Computed values

Calculations on an In atom (bonded to 5 O at 2.02 to 2.19 Å) in reduced-density amorphous InGaZnO₄ (ρ = 5.24 g cm⁻³) (defect-free, melt-quenched sample 8) with HSE06 on r2SCAN geometries (remark: such values missed their lab check, which had only other elements; a learned potential made the glass) yield a ¹¹⁵In quadrupole coupling C_Q (eQV_zz/h) of -244 MHz.